Within DFT-r2SCAN, the Pt2MgLi(211) surface in Fm-3m is found to have a surface energy of 1.60 J/m².
the IrAc3C4(100) surface in C2/m was studied in r²SCAN+rVV10, where its surface energy equals 1.20 J/m².
Within DFT-r2SCAN, the Ga2PdLa6(11-20) surface in P-62m is found to have a surface energy of 0.89 J/m².
the PaOBr3(20-1) surface in C2/m was studied in r²SCAN+rVV10, where its surface energy equals 0.10 J/m².
Within DFT-r2SCAN, the InBN2(103) surface in I-42d (remark: may be polar) is found to have a surface energy of 1.50 J/m².
the Cd3K2Te4(221) surface in Pm was studied in r²SCAN+rVV10, where its surface energy equals 0.36 J/m².
Within r²SCAN+rVV10, the AcI3(041) surface in Cmcm is found to have a surface energy of 0.17 J/m².
Within DFT-r2SCAN, the Ga2Zn6O9(11-20) surface in P-31m is found to have a surface energy of 1.04 J/m².